Calculated properties

the aqueous cleavage of the Ge-Si bond of Ge(SiH3)(OH)2-SiH3 (a cluster model of SiGe) by two HF, 3 further explicit waters, etchant at 1 mol/L, its parts already together, direct path with no adduct by PBE0-D3(BJ)/SMD//B3LYP-D4 (remark: this method missed its lab check) => Gibbs energy of the reactant complex relative to the separated reactants (25 °C) 14.2 kJ/mol, Gibbs energy of the first transition state relative to the separated reactants (Ge-F forms and Ge-Si breaks, 25 °C) 148.6 kJ/mol, Gibbs energy of the intermediate relative to the separated reactants (with the bond broken and a new group on the center, 25 °C) 142.4 kJ/mol, Gibbs energy of the product complex relative to the separated reactants (25 °C) 3.2 kJ/mol
aqueous cleavage of the Si-F bond of Si(OSiH3)2(OH)-F (a cluster model of fluorinated SiO2) by acid hydrolysis with H3O⁺, 3 added explicit waters, c(etchant) = 1 mol/L, along the associative path by ωB97M-V/C-PCM//B3LYP-D4 (remark: this method missed its lab check; probably too high, as the hydronium must stay beside the bond) => Gibbs energy of the reactant complex relative to the separated reactants (25 °C) 44.0 kJ/mol, Gibbs energy of the first transition state relative to the separated reactants (Si-O forms, 25 °C) 74.3 kJ/mol, Gibbs energy of the intermediate relative to the separated reactants (adduct, 25 °C) 74.1 kJ/mol, Gibbs energy of the second transition state relative to the separated reactants (Si-F breaks and H transfer, 25 °C) 95.3 kJ/mol, Gibbs energy of the product complex relative to the separated reactants (25 °C) 74.8 kJ/mol
F⁻ attack on a SiH(SiH3)2-GeH3 cluster representing SiGe with Si–Ge bond rupture in aqueous medium, 3 added explicit waters, c(etchant) = 1 mol/L, along the associative path by ωB97M-V/C-PCM//B3LYP-D4 (remark: this method missed its lab check) => Gibbs energy of the reactant complex relative to the separated reactants (25 °C) 43.6 kJ/mol, Gibbs energy of the first transition state relative to the separated reactants (Si-F forms, 25 °C) 49.2 kJ/mol, Gibbs energy of the first intermediate relative to the separated reactants (adduct, 25 °C) 42.9 kJ/mol, Gibbs energy of the second intermediate relative to the separated reactants (with the bond broken and a new group on the center, 25 °C) 72.6 kJ/mol, Gibbs energy of the third transition state relative to the separated reactants (Si-O forms and H transfer, 25 °C) 82.7 kJ/mol, Gibbs energy of the product complex relative to the separated reactants (25 °C) -4.0 kJ/mol
Si–O bond cleavage in Si(OH)2F-OSi(OH)3 (SiO2 cluster model) by acetic acid in aqueous solution, 3 added explicit waters, c(etchant) = 1 mol/L, along the associative path by ωB97M-V/C-PCM//B3LYP-D4 (remark: this method missed its lab check) => Gibbs energy of the reactant complex relative to the separated reactants (25 °C) 5.5 kJ/mol, Gibbs energy of the first transition state relative to the separated reactants (Si-O forms, 25 °C) 35.4 kJ/mol, Gibbs energy of the first intermediate relative to the separated reactants (adduct, 25 °C) 34.3 kJ/mol, Gibbs energy of the second transition state relative to the separated reactants (H transfer, 25 °C) 77.8 kJ/mol, Gibbs energy of the second intermediate relative to the separated reactants (adduct, 25 °C) 71.1 kJ/mol, Gibbs energy of the third transition state relative to the separated reactants (Si-O breaks, 25 °C) 78.0 kJ/mol